With r2SCAN, we obtain for interstitial O paired with Mo substituting for Al in aluminum (Fm3̄m, no. 225) (pair at 2.19 Å in a cell of 108 lattice sites, no bridging host atoms, 3 Al in the first shell of O) a closest O-Al contact of 1.81 Å.